Computed values

Q: What does rVV10 give for ordered Ta0.75Nb0.25Te2 in R-3m?
A: The min. optical phonon freq. at Γ (imag. as negative) is 52.75 cm-1.